| formula | symmetry | case | functional | remark | result |
|---|---|---|---|---|---|
| coherently strained Al0.25Ga0.75N on GaN(0001) | - | Ga atom (bonded to 1 H at 1.83 Å and 4 N at 1.99 to 2.02 Å; bonded to the added H; 1.6 Å into the Al0.25Ga0.75N from the interface at the Ga face (0001) of GaN) at interstitial H (charge -1; 2.3 Å into the Al0.25Ga0.75N from the interface at the Ga face (0001) of GaN) in a stack | hybrid DFT (HSE06) | one small model of the interface; the alloy is an ordered stand-in | ground-state intrinsic atomic orbital charge q_IAO of Ga 0.82 e |
| RuSi | Pm-3m | (100) surface, outer planes as cut: Ru/Si/Ru/Si at depths of 0.0/1.5/2.9/4.4 Å | RPBE//rev-vdW-DF2 | not checked against measurements | γ_surf (at mid-range chemical potentials) 2.58 J m⁻² |
| amorphous InGaZnO4 surface bearing 6.9 OH groups per nm² | - | reaction O-Zr(NMe2)3* + H2O → O-Zr(NMe2)2(OH)* + HNMe2 (co-reactant's ligand exchange; following O-H* + Zr(NMe2)4 → O-Zr(NMe2)3* + HNMe2; the grafted Zr is bonded to one O and one OH of the surface), 1.16 nm² supercell | transition-state theory on r²SCAN+rVV10 | this method missed its lab check on barriers; a higher saddle may lie on the way; a lower path may exist; one patch of a glass that a learned potential made | log10(k/s⁻¹) from the adsorbed state at 100 °C 4.4; log10(k/s⁻¹) from the adsorbed state at 200 °C 6.2; log10(k/s⁻¹) from the adsorbed state at 300 °C 7.4; log10(k/s⁻¹) from the adsorbed state at 400 °C 8.2 |
| fcc-Al(111)/CsCl-structured NiAl(110) heterointerface | - | stack order bottom → top, 10:6 coincidence-lattice match, strained by at most 0.7%, twist angle 19° between consecutive crystals' close-packed rows | PBEsol + Landauer transport | the same calculation in r2SCAN missed its lab check on sharp joins of pure metals; an idealized interface | resistance-area product 0.546 fΩ m²; mean reflection coefficient for electrons arriving from the bottom Al layer 50.1 %; averaged electron reflection probability from the overlying NiAl side 29.9 %; area-normalized Landauer conductance 0.7323 ×10¹⁵ S/m² |
| gaseous Pt(CO)2 | - | name: dicarbonylplatinum | r²SCAN-D4//ωB97X-D3(BJ) | - | adiabatic ionization energy 9.30 eV |
| adsorbate-free Mo (110) facet | - | surface Mo atom (bonded to 10 Mo, and to Cl and Al of the adsorbate; 0.1 Å above the adsorbate-free surface's top heavy atom) beside reacted AlMe2Cl (split into C2H6Al (on Mo) and Cl (on Mo)), coverage 0.89 × 10¹⁴ cm⁻² | r²SCAN+rVV10 | other products may be lower | length of the shortest molybdenum–molybdenum bond 2.62 angstrom; d_max(Mo–Mo) 3.20 angstrom; surface–adsorbate Mo–Cl bond length 2.52 angstrom; surface–adsorbate Mo–Al bond length 2.92 angstrom |
| bare, unpassivated (110) NiAl | - | surface Al atom (bonded to 6 Ni and 4 Al, and to C of the adsorbate; level with the adsorbate-free surface's top heavy atom) beside intact adsorbed CH2, coverage 1.08 × 10¹⁴ cm⁻² | r²SCAN ΔSCF on r²SCAN+rVV10 geometries | its lab check passed, but had no case like this; its calibration, in a metal, may not carry over | BE(Al 2p3/2) relative to the Fermi edge with single-line experimental calibration 72.76 eV |
| titanium disilicide | Fddd | cleavage on the (110) plane, C54, lattice parameters b < a < c, cleaved between adjacent Si planes spaced 0.72 Å apart | DFT (r2SCAN) | r2SCAN probably overstates the clean faces' magnetism | decohesion stress at 0.15 Å opening without atomic relaxation 14.6 GPa; decohesion stress at 0.3 Å opening without atomic relaxation 23.6 GPa; decohesion stress at 0.45 Å opening without atomic relaxation 28.6 GPa; decohesion stress at 0.6 Å opening without atomic relaxation 30.7 GPa; decohesion stress at 0.68 Å opening without atomic relaxation 30.9 GPa; decohesion stress at 0.8 Å opening without atomic relaxation 30.5 GPa |
| Ta | Im-3m | free-standing 1.24 nm diameter [111] nanowire, 19 atoms per repeat, 300 K, current along the wire | RPBE on rescaled r²SCAN geometries | not checked against measurements; functionals differ widely on its moments | ballistic conductance G_b 13.8 G₀; Sharvin conductance per unit area 0.876 ×10¹⁵ S/m²; ballistic conductance per unit area normalised by its bulk value 0.518; conductivity relative to bulk at the same constant relaxation time 0.282 |
| Si(OH)2F–OSi(OH)3 + H2O (aqueous Si–O cleavage, SiO2 cluster model) | - | associative pathway in pure water, 3 extra explicit H2O | ωB97M-V/C-PCM//B3LYP-D4 | this method missed its lab check; the change with temperature is unreliable | log10 of the pseudo-first-order Eyring rate constant per bond in s⁻¹ at 80 °C in pure water 3.3; log10 of the pseudo-first-order Eyring rate constant per bond in s⁻¹ at 160 °C in pure water 3.0 |
| bare RuAl(110) | - | Cl atom (bonded to Mo, and to Ru of the surface; one of 4 alike) of intact adsorbed MoCl5, coverage 1.00 per nm² | RPBE ΔSCF on r²SCAN+rVV10 geometries | its lab check passed, but had no case like this; at best metastable, as a reacted form is lower | BE(Cl 2p3/2) relative to the Fermi edge with single-line experimental calibration 198.37 eV |
| gas-phase dissociative electron attachment e⁻ + RhCp(py) → RhCp⁻ + pyridine | - | py: pyridine | r²SCAN-D4//ωB97X-D3(BJ) | not checked against measurements | 0 K thermochemical threshold energy 1.51 eV |